DFT results

Calculations on 1T-TiSe<sub>2</sub> ([11-20] axis strained uniaxially by +3.6%) with DFT-r2SCAN yield a density of states within about 0.2 eV of the Fermi level of 0.224 states/eV per atom and a mean Fermi velocity of 2.929 10⁵ m/s.